1. BaNiN (P42/mmc): DFT (PBEsol) net magnetic moment μ 0.00 μB/atom
2. Fe$_{21}$Mg$_{7}$NO$_{39}$Zn$_{2}$ (#1): DFT (r2SCAN) net magnetic moment μ 0.93 μB/atom
3. MgMo$_{2}$Se$_{6}$W (#15): r2SCAN+rVV10 net magnetic moment μ 0.00 μB/atom
4. BeF$_{6}$Mn$_{2}$ (#62): r2SCAN+U net magnetic moment μ 0.00 μB/atom
5. MoO (I4132): DFT (r2SCAN) net magnetic moment μ 0.00 μB/atom
6. CrN (#194): DFT (r2SCAN) net magnetic moment μ 0.00 μB/atom
7. Mn3PtSi4 (R3): DFT (r2SCAN) (remark: the magnetic order is undecided) net magnetic moment μ 0.78 μB/atom
8. GaHf2O4 (Pmn21): DFT (r2SCAN) net magnetic moment μ 0.00 μB/atom
9. Co$_{2}$F$_{7}$La (#8): r2SCAN+U (remark: the magnetic order is undecided) net magnetic moment μ 0.60 μB/atom
10. FSiSn (#166): r2SCAN+rVV10 net magnetic moment μ 0.00 μB/atom
11. Sc2TiCoPd8 (P4/mmm): DFT (r2SCAN) (remark: the magnetic order is undecided) net magnetic moment μ 0.16 μB/atom
12. GaHfN (#66): DFT (r2SCAN) net magnetic moment μ 0.00 μB/atom
13. Ba2La2NbAs5 (C2): DFT (r2SCAN) net magnetic moment μ 0.00 μB/atom
14. Ca$_{3}$IrO$_{5}$ (#15): DFT (r2SCAN) (remark: the magnetic order is undecided) net magnetic moment μ 0.04 μB/atom
15. Cu$_{3}$O$_{4}$Ta (#2): DFT (r2SCAN) net magnetic moment μ 0.00 μB/atom
16. Mn$_{5}$PtRh$_{4}$ (#166): DFT (r2SCAN) net magnetic moment μ 0.00 μB/atom
17. ordered GaTe$_{0.5}$Se$_{0.5}$ (#8): r2SCAN+rVV10 net magnetic moment μ 0.00 μB/atom
18. Cr$_{3}$Ni$_{3}$Pd (#63): DFT (r2SCAN) (remark: the magnetic order is undecided) net magnetic moment μ 0.00 μB/atom
19. N$_{4}$NiWZr (#13): DFT (r2SCAN) net magnetic moment μ 0.00 μB/atom
20. BaO$_{5}$SnZr (#129): DFT (r2SCAN) net magnetic moment μ 0.00 μB/atom
21. SSb$_{2}$ (#164): r2SCAN+D4 net magnetic moment μ 0.00 μB/atom
22. Si3N4 (Pnma): DFT (r2SCAN) net magnetic moment μ 0.00 μB/atom
23. O$_{4}$RuY (#13): DFT (r2SCAN) net magnetic moment μ 0.00 μB/atom
24. GeMnO$_{4}$Zn (#62): r2SCAN+U+rVV10 net magnetic moment μ 0.00 μB/atom
25. O$_{4}$SnTa (#15): r2SCAN+rVV10 net magnetic moment μ 0.00 μB/atom
26. BiSc3O6 (P2/c): r2SCAN+rVV10 net magnetic moment μ 0.00 μB/atom
27. In2CrTe6 (P21/c): r2SCAN+rVV10 net magnetic moment μ 0.00 μB/atom
28. AlTaO4 (C2/m): DFT (r2SCAN) net magnetic moment μ 0.00 μB/atom
29. Ge$_{2}$Li$_{2}$Mo$_{9}$O$_{24}$Y$_{2}$ (#160): r2SCAN+rVV10 net magnetic moment μ 0.00 μB/atom
30. MnRuO3(SO4) (P-3): r2SCAN+U+rVV10 (remark: the magnetic order is undecided) net magnetic moment μ 0.10 μB/atom
31. Cu$_{3}$O$_{5}$Zn$_{2}$ (#139): DFT (r2SCAN) (remark: the magnetic order is undecided) net magnetic moment μ 0.00 μB/atom
32. BaGa$_{5}$Si$_{3}$ (#6): DFT (r2SCAN) net magnetic moment μ 0.00 μB/atom